Relaxed structures from a DFT study of GaEt3 adsorbed on W(110), with half a layer of O in threefold hollows (2×1)

They can include metastable forms and reference structures, such as a clean host or a free molecule. Learned potentials proposed many of the starting structures, and made any amorphous part.

A slab (C6GaH15O8W64), relaxed in r2SCAN+rVV10 with the first 32 atoms held:
94
Lattice="10.9511 0 0 -3.6504 10.3248 0 0 0 29" pbc="T T F"
W 0.913 1.291 5
W 3.65 1.291 5
W 6.388 1.291 5
W 9.126 1.291 5
W 0 3.872 5
W 2.738 3.872 5
W 5.476 3.872 5
W 8.213 3.872 5
W -0.913 6.453 5
W 1.825 6.453 5
W 4.563 6.453 5
W 7.301 6.453 5
W -1.825 9.034 5
W 0.913 9.034 5
W 3.65 9.034 5
W 6.388 9.034 5
W 0 0 7.235
W 2.738 0 7.235
W 5.476 0 7.235
W 8.213 0 7.235
W -0.913 2.581 7.235
W 1.825 2.581 7.235
W 4.563 2.581 7.235
W 7.301 2.581 7.235
W -1.825 5.162 7.235
W 0.913 5.162 7.235
W 3.65 5.162 7.235
W 6.388 5.162 7.235
W -2.738 7.744 7.235
W 0 7.744 7.235
W 2.738 7.744 7.235
W 5.476 7.744 7.235
W 0.905 1.3 9.499
W 3.634 1.301 9.461
W 6.378 1.302 9.499
W 9.11 1.307 9.455
W -0.009 3.882 9.498
W 2.719 3.881 9.457
W 5.465 3.884 9.503
W 8.193 3.885 9.461
W -0.922 6.462 9.499
W 1.807 6.466 9.462
W 4.554 6.464 9.502
W 7.282 6.464 9.461
W -1.833 9.043 9.501
W 0.898 9.044 9.465
W 3.639 9.044 9.499
W 6.372 9.046 9.459
W 3.54 5.233 11.646
W 5.38 0.081 11.664
W 10.856 0.082 11.66
W 1.839 2.551 11.712
W 7.317 2.561 11.713
W 4.465 2.66 11.667
W 9.938 2.665 11.662
W 0.926 5.131 11.71
W 6.398 5.143 11.724
W 9.02 5.245 11.662
W 0.007 7.714 11.715
W 5.488 7.725 11.704
W 2.626 7.811 11.69
W 8.109 7.826 11.668
W -0.892 10.299 11.719
W 4.584 10.309 11.703
O 4.105 8.691 12.838
O 1.335 0.907 12.855
O 6.817 0.911 12.851
O 0.424 3.485 12.853
O 5.904 3.486 12.855
O -0.487 6.063 12.855
O 4.975 6.066 12.911
O -1.4 8.651 12.857
H 2.371 7.11 13.849
H 3.492 3.565 14.265
H 7.606 6.592 14.406
H 5.94 8.545 14.668
C 2.653 7.08 14.932
Ga 4.545 6.42 15.078
H 3.06 9.209 15.126
H 5.762 4.189 15.319
H 1.952 6.336 15.33
C 3.683 3.587 15.351
C 7.404 7.096 15.364
C 6.01 7.721 15.388
H 1.373 8.783 15.447
H -2.748 7.831 15.5
H 3.902 2.554 15.645
C 2.41 8.447 15.561
C 4.805 4.556 15.701
H 2.734 3.868 15.815
H 7.518 6.332 16.137
H 5.828 8.182 16.366
H 2.62 8.418 16.634
H 4.921 4.609 16.791

A slab (C6GaH15O8W64), relaxed in r2SCAN+rVV10 with the first 32 atoms held:
94
Lattice="10.9511 0 0 -3.6504 10.3248 0 0 0 29" pbc="T T F"
W 0.913 1.291 5
W 3.65 1.291 5
W 6.388 1.291 5
W 9.126 1.291 5
W 0 3.872 5
W 2.738 3.872 5
W 5.476 3.872 5
W 8.213 3.872 5
W -0.913 6.453 5
W 1.825 6.453 5
W 4.563 6.453 5
W 7.301 6.453 5
W -1.825 9.034 5
W 0.913 9.034 5
W 3.65 9.034 5
W 6.388 9.034 5
W 0 0 7.235
W 2.738 0 7.235
W 5.476 0 7.235
W 8.213 0 7.235
W -0.913 2.581 7.235
W 1.825 2.581 7.235
W 4.563 2.581 7.235
W 7.301 2.581 7.235
W -1.825 5.162 7.235
W 0.913 5.162 7.235
W 3.65 5.162 7.235
W 6.388 5.162 7.235
W -2.738 7.744 7.235
W 0 7.744 7.235
W 2.738 7.744 7.235
W 5.476 7.744 7.235
W 0.902 1.302 9.5
W 3.631 1.302 9.46
W 6.379 1.3 9.497
W 9.108 1.303 9.459
W -0.011 3.884 9.504
W 2.722 3.885 9.465
W 5.467 3.883 9.502
W 8.197 3.883 9.459
W -0.921 6.464 9.5
W 1.808 6.464 9.461
W 4.558 6.46 9.509
W 7.283 6.465 9.46
W -1.833 9.045 9.495
W 0.895 9.048 9.46
W 3.641 9.044 9.496
W 6.37 9.048 9.455
W 8.121 7.839 11.649
W 5.375 0.088 11.663
W 10.851 0.085 11.664
W 1.838 2.554 11.718
W 7.313 2.555 11.706
W 4.459 2.654 11.66
W 9.94 2.662 11.666
W 0.928 5.136 11.714
W 6.407 5.144 11.719
W 3.538 5.248 11.68
W 9.028 5.244 11.667
W 0.019 7.718 11.717
W 5.495 7.725 11.712
W 2.644 7.826 11.656
W -0.898 10.3 11.716
W 4.578 10.3 11.712
O 5.89 3.474 12.842
O 1.334 0.906 12.857
O 6.816 0.909 12.854
O 0.423 3.489 12.86
O -0.478 6.07 12.858
O 5.019 6.072 12.919
O -1.4 8.647 12.856
O 4.079 8.654 12.85
H 7.663 5.293 13.738
H 2.659 5.28 14.103
H 6.608 8.846 14.325
C 7.452 5.316 14.843
H 7.146 3.17 15.024
H 4.407 3.628 15.026
Ga 5.553 5.925 15.104
C 2.756 5.024 15.179
H 8.148 6.088 15.194
H 8.83 3.663 15.261
H 4.339 8.164 15.3
C 7.788 3.953 15.433
H 1.994 4.259 15.359
C 6.416 8.769 15.405
C 4.168 4.572 15.524
H 2.465 5.929 15.719
C 5.283 7.791 15.706
H 6.202 9.785 15.755
H 7.361 8.458 15.858
H 7.631 3.956 16.516
H 4.231 4.374 16.601
H 5.133 7.728 16.792

A slab (C6GaH15O8W64), relaxed in r2SCAN+rVV10 with the first 32 atoms held:
94
Lattice="10.9511 0 0 -3.6504 10.3248 0 0 0 29" pbc="T T F"
W 0.913 1.291 5
W 3.65 1.291 5
W 6.388 1.291 5
W 9.126 1.291 5
W 0 3.872 5
W 2.738 3.872 5
W 5.476 3.872 5
W 8.213 3.872 5
W -0.913 6.453 5
W 1.825 6.453 5
W 4.563 6.453 5
W 7.301 6.453 5
W -1.825 9.034 5
W 0.913 9.034 5
W 3.65 9.034 5
W 6.388 9.034 5
W 0 0 7.235
W 2.738 0 7.235
W 5.476 0 7.235
W 8.213 0 7.235
W -0.913 2.581 7.235
W 1.825 2.581 7.235
W 4.563 2.581 7.235
W 7.301 2.581 7.235
W -1.825 5.162 7.235
W 0.913 5.162 7.235
W 3.65 5.162 7.235
W 6.388 5.162 7.235
W -2.738 7.744 7.235
W 0 7.744 7.235
W 2.738 7.744 7.235
W 5.476 7.744 7.235
W 0.903 1.302 9.496
W 3.632 1.302 9.459
W 6.379 1.299 9.498
W 9.108 1.304 9.456
W -0.01 3.882 9.5
W 2.72 3.884 9.462
W 5.465 3.882 9.499
W 8.196 3.883 9.459
W -0.925 6.464 9.504
W 1.807 6.463 9.461
W 4.555 6.46 9.508
W 7.283 6.465 9.462
W -1.835 9.044 9.502
W 0.895 9.045 9.461
W 3.644 9.043 9.497
W 6.371 9.046 9.459
W 10.855 0.093 11.65
W 5.378 0.083 11.662
W 1.838 2.555 11.715
W 7.316 2.555 11.71
W 4.462 2.659 11.659
W 9.939 2.666 11.664
W 0.923 5.137 11.715
W 6.4 5.138 11.71
W 3.537 5.236 11.671
W 9.022 5.244 11.669
W 0.019 7.717 11.72
W 5.496 7.735 11.719
W 2.638 7.823 11.659
W 8.123 7.829 11.669
W -0.894 10.299 11.717
W 4.581 10.305 11.709
O 5.9 3.479 12.843
O 4.072 8.661 12.844
O 1.336 0.905 12.854
O 6.815 0.907 12.854
O 0.423 3.488 12.858
O -0.49 6.069 12.859
O 5.003 6.052 12.909
O -1.394 8.654 12.862
H 6.658 8.03 13.787
H 2.727 4.869 14.213
H 7.783 4.796 14.391
H 2.86 7.413 14.726
C 6.442 7.977 14.891
H 5.021 9.629 14.965
Ga 5.195 6.427 15.125
H 6.71 10.141 15.12
C 2.499 5.322 15.197
H 1.41 5.429 15.232
H 5.516 3.898 15.264
H 7.425 7.72 15.305
C 3.245 6.637 15.399
C 5.995 9.35 15.373
C 7.545 4.638 15.454
H 7.958 3.66 15.721
C 6.044 4.74 15.719
H 2.789 4.57 15.935
H 8.11 5.395 16.005
H 3.064 7.012 16.413
H 5.894 9.354 16.462
H 5.856 4.66 16.797

A slab (C6GaH15O8W64), relaxed in r2SCAN+rVV10 with the first 32 atoms held:
94
Lattice="10.9511 0 0 -3.6504 10.3248 0 0 0 29" pbc="T T F"
W 0.913 1.291 5
W 3.65 1.291 5
W 6.388 1.291 5
W 9.126 1.291 5
W 0 3.872 5
W 2.738 3.872 5
W 5.476 3.872 5
W 8.213 3.872 5
W -0.913 6.453 5
W 1.825 6.453 5
W 4.563 6.453 5
W 7.301 6.453 5
W -1.825 9.034 5
W 0.913 9.034 5
W 3.65 9.034 5
W 6.388 9.034 5
W 0 0 7.235
W 2.738 0 7.235
W 5.476 0 7.235
W 8.213 0 7.235
W -0.913 2.581 7.235
W 1.825 2.581 7.235
W 4.563 2.581 7.235
W 7.301 2.581 7.235
W -1.825 5.162 7.235
W 0.913 5.162 7.235
W 3.65 5.162 7.235
W 6.388 5.162 7.235
W -2.738 7.744 7.235
W 0 7.744 7.235
W 2.738 7.744 7.235
W 5.476 7.744 7.235
W 0.905 1.3 9.5
W 3.633 1.304 9.462
W 6.378 1.301 9.497
W 9.11 1.302 9.457
W -0.008 3.881 9.499
W 2.72 3.884 9.463
W 5.464 3.884 9.502
W 8.196 3.883 9.458
W -0.921 6.463 9.499
W 1.807 6.465 9.46
W 4.553 6.463 9.507
W 7.283 6.466 9.461
W -1.835 9.043 9.503
W 0.894 9.046 9.459
W 3.64 9.044 9.498
W 6.371 9.045 9.461
W 5.379 0.087 11.658
W 10.854 0.08 11.662
W 1.836 2.554 11.715
W 7.322 2.555 11.706
W 4.464 2.662 11.672
W 9.94 2.66 11.662
W 0.926 5.137 11.716
W 6.404 5.14 11.715
W 3.543 5.244 11.66
W 9.023 5.243 11.66
W 0.01 7.718 11.711
W 5.488 7.719 11.714
W 2.636 7.828 11.661
W 8.109 7.823 11.676
W -0.894 10.3 11.718
W 4.582 10.3 11.712
O 5.92 3.487 12.837
O 1.337 0.907 12.856
O 6.814 0.907 12.851
O 0.42 3.486 12.855
O -0.494 6.069 12.852
O 4.996 6.05 12.917
O -1.396 8.654 12.857
O 4.09 8.658 12.85
H 2.074 8.011 14.184
H 3.82 3.079 14.34
H 2.169 5.437 14.276
H 7.328 7.104 14.271
C 2.529 6.073 15.104
H 0.737 7.341 15.115
C 1.829 7.424 15.083
H 5.294 8.457 15.074
H 6.137 3.979 15.211
Ga 4.526 6.004 15.169
C 7.143 7.345 15.331
C 4.177 3.065 15.385
H 4.601 2.069 15.553
C 5.657 7.57 15.601
H 7.759 8.222 15.556
C 5.167 4.192 15.665
H 7.54 6.501 15.902
H 2.144 8.052 15.921
H 3.278 3.15 16
H 2.222 5.519 16.002
H 5.354 4.247 16.746
H 5.508 7.776 16.668

A slab (C6GaH15O8W64), relaxed in rev-vdW-DF2 with the first 32 atoms held:
94
Lattice="10.9873 0 0 -3.6624 10.3589 0 0 0 29.0957" pbc="T T F"
W 0.916 1.295 5.017
W 3.662 1.295 5.017
W 6.409 1.295 5.017
W 9.156 1.295 5.017
W 0 3.885 5.017
W 2.747 3.885 5.017
W 5.494 3.885 5.017
W 8.24 3.885 5.017
W -0.916 6.474 5.017
W 1.831 6.474 5.017
W 4.578 6.474 5.017
W 7.325 6.474 5.017
W -1.831 9.064 5.017
W 0.916 9.064 5.017
W 3.662 9.064 5.017
W 6.409 9.064 5.017
W 0 0 7.259
W 2.747 0 7.259
W 5.494 0 7.259
W 8.24 0 7.259
W -0.916 2.59 7.259
W 1.831 2.59 7.259
W 4.578 2.59 7.259
W 7.325 2.59 7.259
W -1.831 5.179 7.259
W 0.916 5.179 7.259
W 3.662 5.179 7.259
W 6.409 5.179 7.259
W -2.747 7.77 7.259
W 0 7.77 7.259
W 2.747 7.77 7.259
W 5.494 7.77 7.259
W 0.905 1.306 9.527
W 3.643 1.308 9.488
W 6.398 1.304 9.527
W 9.137 1.31 9.486
W -0.011 3.895 9.529
W 2.729 3.899 9.492
W 5.482 3.895 9.528
W 8.222 3.897 9.488
W -0.928 6.485 9.532
W 1.813 6.486 9.489
W 4.569 6.482 9.536
W 7.307 6.487 9.49
W -1.842 9.074 9.53
W 0.897 9.077 9.49
W 3.654 9.074 9.525
W 6.391 9.078 9.486
W 5.39 0.091 11.701
W 10.886 0.097 11.691
W 1.839 2.569 11.748
W 7.333 2.569 11.742
W 4.472 2.675 11.697
W 9.966 2.681 11.701
W 0.921 5.159 11.745
W 6.416 5.161 11.742
W 3.547 5.263 11.713
W 9.046 5.268 11.707
W 5.504 7.759 11.742
W 2.642 7.855 11.696
W 8.142 7.863 11.703
W -0.904 10.339 11.749
W 4.588 10.342 11.741
W 0.013 7.749 11.75
O 1.34 0.913 12.899
O 6.839 0.914 12.899
O 0.425 3.505 12.902
O 5.92 3.498 12.89
O -0.489 6.094 12.903
O 5.029 6.09 12.948
O -1.399 8.686 12.904
O 4.087 8.69 12.89
H 6.709 8.125 13.986
H 2.766 4.924 14.264
H 7.893 4.886 14.408
H 2.921 7.432 14.91
C 6.462 8.077 15.082
H 4.943 9.657 15.079
H 5.679 3.921 15.336
C 2.559 5.312 15.288
Ga 5.276 6.465 15.298
H 6.603 10.261 15.322
H 1.462 5.411 15.353
C 7.698 4.726 15.488
C 5.914 9.426 15.543
C 3.302 6.62 15.554
H 7.438 7.866 15.553
H 8.162 3.758 15.747
C 6.202 4.77 15.803
H 2.868 4.51 15.976
H 8.258 5.513 16.017
H 3.122 6.949 16.592
H 5.756 9.429 16.634
H 6.047 4.657 16.892

A slab (C6GaH15O8W64), relaxed in vdW-DF2 with the first 32 atoms held:
94
Lattice="11.2424 0 0 -3.7475 10.5994 0 0 0 29.7714" pbc="T T F"
W 0.937 1.325 5.133
W 3.747 1.325 5.133
W 6.558 1.325 5.133
W 9.369 1.325 5.133
W 0 3.975 5.133
W 2.811 3.975 5.133
W 5.622 3.975 5.133
W 8.431 3.975 5.133
W -0.937 6.625 5.133
W 1.873 6.625 5.133
W 4.684 6.625 5.133
W 7.495 6.625 5.133
W -1.874 9.274 5.133
W 0.937 9.274 5.133
W 3.747 9.274 5.133
W 6.558 9.274 5.133
W 0 0 7.428
W 2.811 0 7.428
W 5.622 0 7.428
W 8.431 0 7.428
W -0.937 2.65 7.428
W 1.873 2.65 7.428
W 4.684 2.65 7.428
W 7.495 2.65 7.428
W -1.874 5.299 7.428
W 0.937 5.299 7.428
W 3.747 5.299 7.428
W 6.558 5.299 7.428
W -2.811 7.95 7.428
W 0 7.95 7.428
W 2.811 7.95 7.428
W 5.622 7.95 7.428
W 3.728 1.338 9.711
W 9.35 1.339 9.71
W 2.792 3.989 9.713
W 8.413 3.988 9.711
W 1.855 6.637 9.711
W 7.477 6.638 9.71
W 0.918 9.288 9.712
W 6.54 9.288 9.708
W 0.929 1.336 9.753
W 6.55 1.335 9.753
W -0.008 3.985 9.754
W 5.613 3.985 9.753
W -0.945 6.634 9.755
W 4.677 6.634 9.758
W -1.882 9.285 9.754
W 3.739 9.285 9.751
W 5.506 0.092 11.975
W 11.128 0.093 11.971
W 1.903 2.619 12.028
W 7.524 2.62 12.024
W 4.569 2.739 11.973
W 10.19 2.742 11.976
W 0.966 5.269 12.026
W 6.585 5.273 12.024
W 3.629 5.391 11.979
W 9.25 5.391 11.977
W 0.03 7.918 12.028
W 5.65 7.923 12.017
W 2.694 8.037 11.972
W 8.319 8.044 11.974
W -0.906 10.569 12.028
W 4.715 10.571 12.021
O 1.374 0.923 13.178
O 7 0.923 13.178
O 0.439 3.574 13.179
O 6.061 3.57 13.172
O -0.497 6.223 13.18
O 5.141 6.227 13.217
O -1.433 8.874 13.18
O 4.189 8.877 13.169
H 6.904 8.341 14.806
H 2.77 4.911 14.967
H 7.975 5.131 14.997
H 2.938 7.485 15.218
H 4.893 9.819 15.477
H 5.71 4.088 15.664
C 6.457 8.31 15.812
C 2.506 5.445 15.891
H 1.417 5.569 15.884
Ga 5.283 6.639 15.901
C 7.725 4.851 16.028
C 3.255 6.789 16.004
H 6.435 10.505 16.007
C 5.757 9.651 16.126
H 8.165 3.862 16.205
C 6.198 4.86 16.266
H 7.303 8.152 16.491
H 2.758 4.775 16.718
H 8.241 5.562 16.678
H 3.008 7.28 16.953
H 5.393 9.672 17.157
H 5.983 4.613 17.313
